At the HISS level, interstitial O near the amorphous-SiO$_{2}$-on-amorphous-InGaZnO$_{4}$ interface (model 2) (in InGaZnO$_{4}$ (amorphous), d = 4.0 Å from interface 2, bonded neighbours 2 In + 1 Zn and 2 In + 1 Zn in charge states +1 and -2, respectively) (remark: one site in one model; a metastable level in HSE06; the defect moves or rebonds away from this site; not converged with the cell's size; its depth differs with its charge; the same calculation in HSE06 missed its lab check) shows a thermodynamic transition level ε(-1/-2) relative to the valence band maximum of amorphous InGaZnO$_{4}$ of 2.04 eV.